SrLi2Pd [Cmcm] by HSE06 => average DOS within approximately ±0.2 eV of the Fermi level 0.331 states/eV per atom, GH 13.56 GPa, Young's modulus E in the Hill approximation 34.65 GPa, ν_VRH 0.278, longitudinal wave velocity of the polycrystalline aggregate 3.503 km s⁻¹, transverse acoustic velocity vT in polycrystalline form 1.943 km s⁻¹